Computed values

Within PBEsol+D3, In$_7$PSb$_6$ (space group #119) (remark: doubtful: it includes the strain energy of another functional's geometry) is found to have a ΔH$_f$ of -0.07 eV atom⁻¹.
Within HSE06 hybrid DFT, MgGa2Ge (space group P4/mmm) is found to have a ΔH$_f$ of 0.01 eV atom⁻¹.
PtAlPb (space group #216) was studied in r2SCAN meta-GGA, where its ΔH$_f$ equals -0.43 eV atom⁻¹.
Sc$_2$AuGa$_3$ (space group #156) was studied in r²SCAN+SOC, where its ΔH$_f$ equals -0.76 eV atom⁻¹.
MoPtS2Te2 (space group P3m1) was studied in rVV10, where its ΔH$_f$ equals -0.35 eV atom⁻¹.
Within HSE06 hybrid DFT, SrGeF (space group R-3m) is found to have a ΔH$_f$ of -2.26 eV atom⁻¹.
Within PET-OMat-S (machine-learned potential), V$_2$In (space group #139) is found to have a ΔH$_f$ of 0.05 eV atom⁻¹.
Ti$_4$HfRu (space group #123) was studied in DFT (PBEsol), where its ΔH$_f$ equals -0.22 eV atom⁻¹.